First-principles data

Calculations on Co_Ru in the outermost atomic layer of Ru(0001) with BEEF-vdW on rescaled rev-vdW-DF2 geometries (remark: the same calculation in rev-vdW-DF2 missed its lab check on pure metals; reference state: a lower magnetic state may have been missed) yield an E_seg (vs. equivalent site 4.2 Å deep, negative when this site is preferred) of -0.23 eV.